Calculated properties

PBEsol predicts that perovskite SrTiO3 with 1 Ga and 1 Ta both substituting for Ti per 4 formula units (relaxed to zero stress, lowest-energy configuration sampled, SG P4) (remark: not checked against measurements) has a wavenumber of the lowest-lying optic mode at the Brillouin-zone centre (20-atom cell, no LO–TO splitting) of 40 cm^-1 and a highest Γ-point optical phonon frequency (20-atom cell, without LO-TO splitting) of 846 cm^-1.
PBEsol predicts that rutile-structured TiO2 with Ti-site Si substitution (2 in 8 f.u.) (SG Cm, 1 SQS cell, unstressed) (remark: not checked against measurements) has a wavenumber of the lowest-lying optic mode at the Brillouin-zone centre (24-atom cell, no LO–TO splitting) of 18 cm^-1 and a highest Γ-point optical phonon frequency (24-atom cell, without LO-TO splitting) of 832 cm^-1.